First-principles data

We ran PBEsol on HSE06 geometries on a Si dangling bond (backed by three O) (charge +1; 3.4 Å into the amorphous SiO2 from the interface; nearest its centre are Si at 0.0 Å, O at 1.6 Å and O at 1.6 Å) in a stack of SiO2 on Si(001) (model 4) (remark: atoms' shifts narrowly missed their lab check; one small model of the interface) and found that its initial-state O 1s core-level shift (CLS) in binding energy due to the defect for a single atom at 3.7 Å from its centre (lower in value of 2 inequivalent sites there) is 1.18 eV, its initial-state ΔBE(O 1s) due to the defect (single atom, higher ΔBE of 2 site types 3.7 Å from defect center) is 1.39 eV, its initial-state O 1s XPS shift produced by the defect at a single atomic site 3.9 Å from its center is 1.12 eV, its initial-state O 1s core-level shift (CLS) in binding energy due to the defect for a single atom at 4.0 Å from its centre (lower in value of 2 inequivalent sites there) is 0.49 eV and its initial-state ΔBE(O 1s) due to the defect (single atom, higher ΔBE of 2 site types 4.0 Å from defect center) is 0.77 eV.